Calculated properties

We ran HLE17 on SnWSe4 [P2/m] and found that its calculated band gap is 0.00 eV.
When a (11-20)-oriented surface of SrAuBi [P63mc] (thickness t = 4.8 Å) is calculated with r²SCAN, the calculated band gap is 0.79 eV.
We ran TASK on CsTl2NbTe2Se2 [Fmm2] and found that its calculated band gap is 2.03 eV.
We ran GGA-PBEsol on LiCuAg3Zn4 [Imm2] and found that its calculated band gap is 0.00 eV.
We ran HSEsol+SOC on BaCu2Si [Pmmn] and found that its calculated band gap is 0.00 eV.
When a (10-10)-oriented surface of Mn6Ge2P [P-62m] (thickness t = 21.9 Å) is calculated with HSEsol, the calculated band gap is 0.00 eV.
When a (11-20)-oriented surface of RbScTe2 [P63/mmc] (thickness t = 6.4 Å) is calculated with r²SCAN, the calculated band gap is 1.11 eV.
We ran HSE on Sc2Pt2Ga [Immm] and found that its calculated band gap is 0.00 eV.
When a (1 0 0)-oriented surface of Cs2CuAuCl6 [I4/mmm] (thickness t = 3.6 Å) is calculated with HSE, the calculated band gap is 1.86 eV.
When a (11-20)-oriented surface of HfZrAsP [R3m] (thickness t = 7.3 Å) is calculated with HSE, the calculated band gap is 0.00 eV.
When a (1 0 0)-oriented surface of Mg4PdAl [I422] (thickness t = 13.4 Å) is calculated with GGA-PBEsol, the calculated band gap is 0.00 eV.
We ran r²SCAN on Cd3S2Te [C2/c] and found that its calculated band gap is 0.00 eV.
We ran HSE on a (1 1 0)-oriented surface of NbRu5Si4 [P4/mmm] (thickness t = 8.2 Å) and found that its calculated band gap is 0.00 eV.
When a (1 0 0)-oriented surface of Hf2TaMoSi2 [Pmn21] (thickness t = 5.3 Å) is calculated with HSE, the calculated band gap is 0.00 eV.
When RhIn2 [Fm-3m] is calculated with HISS, the calculated band gap is 0.00 eV.
When In4GaAs3Sb2 [Cm] is calculated with PBEsol+D3(BJ), the calculated band gap is 0.00 eV.
When a (0 0 1)-oriented surface of Ru5AuGa6 [Immm] (thickness t = 6.4 Å) is calculated with r2SCAN+rVV10+SOC, the calculated band gap is 0.00 eV.
When a (0 1 0)-oriented surface of Ga2AlBAs4 [Cm] (thickness t = 3.8 Å) is calculated with r²SCAN, the calculated band gap is 1.86 eV.
When a (0 1 0)-oriented surface of NbCoP [Pnma] (thickness t = 3.6 Å) is calculated with HSE, the calculated band gap is 0.00 eV.
We ran HSE03 on HfTa2TiSi2 [Pmc21] and found that its calculated band gap is 0.00 eV.
We ran HSE on a (1 1 0)-oriented surface of Pt3Cu [P4/mmm] (thickness t = 9.7 Å) and found that its calculated band gap is 0.00 eV.
When a (1 1 0)-oriented surface of Fe2PtPd [P4/mmm] (thickness t = 3.8 Å) is calculated with HSE, the calculated band gap is 0.00 eV.
When a (1 0 0)-oriented surface of LuFe2Si2 [I4/mmm] (thickness t = 7.7 Å) is calculated with HSE, the calculated band gap is 0.00 eV.
When ScB4 [P4/mbm] is calculated with v2-sregTM, the calculated band gap is 0.00 eV.